DFT results

compound & symmetry & theory & DOS within ~0.2 eV of E_F [states/eV per atom] \\
\hline
tetragonal ScZrSi2As2 & P4mm & SG4 & 0.509 \\